First-principles data

We ran GW (G₀W₀@r2SCAN) on the Si(Sn)^× defect (site 1 of 2) in tetragonal Si5GeSn4 in I-4m2 (supercell of 30 atoms) and found that its calculated widest DOS gap near the Fermi level EF is 0.705 eV and its calculated energy gap between occupied and unoccupied states is 0.705 eV.
When the Cu(Ge) defect in rhombohedral MgLa2GeO6 in R-3 (sublattice concentration 1/4) is calculated with r2SCAN+rVV10, the M_tot per cell is 1 Bohr magnetons and the maximum local spin moment is 0.589 Bohr magnetons.
We ran r2SCAN meta-GGA on tetragonal Mn2CrGeN in I4/mcm (remark: doubtful; without LO-TO splitting) and found that its highest Γ-point phonon frequency is 589 cm⁻¹.
We ran r2SCAN meta-GGA on the I(Te) defect (next to 6 Pb) in rhombohedral Pb3SnSe2Te2 in R3m (sublattice concentration 1/8) and found that its unit cell dimension a is 4.484 Å, its lattice constant c is 43.77 Å, its mean dopant-site bond length (CN = 6) is 3.382 Å and its relative variation of the volume per atom is 0.910 %.
We ran r2SCAN meta-GGA on the N(C) defect in cubic Y6In2C in Fm-3m (sublattice concentration 1/4) and found that its unit cell dimension a is 9.785 Å, its mean dopant-site bond length (CN = 6) is 2.373 Å and its relative variation of the volume per atom is -0.750 %.
We ran r2SCAN meta-GGA on the rhombohedral Cd4HgS3Se2(010) surface in R3m (slab thickness = 8.4 Å) and found that its mean nearest-neighbour (NN) spacing is 2.525 Å, its vertical distance between the film's topmost and bottommost nuclei is 7.025 Å and its minimum interatomic distance is 2.470 Å.
We ran r2SCAN meta-GGA on the orthorhombic Hf3SiC(110) surface in Cmcm (slab thickness = 13.0 Å) and found that its DOS within ~0.2 eV of EF is 0.517 states/eV per atom.
We ran mTASK on the As(Te) defect in triclinic Pb4S2SeTe in P-1 (sublattice concentration 1/4) and found that its calculated widest DOS gap near the Fermi level EF is 1.415 eV and its calculated energy gap between occupied and unoccupied states is 0.000 eV.
We ran optB88-vdW on orthorhombic SrPdZn in Pnma (remark: doubtful: it includes the strain energy of another functional's geometry) and found that its formation energy is -0.65 eV atom⁻¹.
When tetragonal Cd3La4Ge in P4/mmm is calculated with r2SCAN meta-GGA, the unit cell dimension a is 3.953 Å, the lattice constant c is 15.01 Å, the theoretical density is 6.837 g/cm³, the mean nearest-neighbour (NN) spacing is 3.293 Å and the mean bond length at the Cd site for 8-fold coordination is 3.428 Å.
We ran DFT (PBEsol) on the rhombohedral Cs4BeP2(11-20) surface in R-3m (slab thickness = 12.0 Å) and found that its IP is 2.23 eV.
We ran sX-LDA on the Vac(Te)^× defect (site 3 of 7) in rhombohedral Cd6HgTe7 in R3m (supercell of 42 atoms) and found that its calculated widest DOS gap near the Fermi level EF is 0.868 eV and its calculated energy gap between occupied and unoccupied states is 0.868 eV.
We ran mBEEF on La6Sc3CoPt5 in C2/m (far pair) and found that its DOS within ~0.4 eV of EF is 0.958 states/eV per atom.
We ran r2SCAN+rVV10 on the (110) surface of MgNi2Sb in Fm-3m (6.5 Å film) and found that its surface formation energy is 1.11 J/m2.
We ran r2SCAN+rVV10+SOC on the orthorhombic Rh5CuAl6(001) surface in Immm (slab thickness = 19.1 Å) and found that its work function Φ is 4.86 eV.
We ran PET-OMat-S+D3(BJ) (machine-learned potential) on a neutral Al vacancy (next to 1 As and 3 Sb) in Ga2AlAsSb2 in Pm (24-atom cell, from the pure elements) and found that its E_f is 2.09 eV.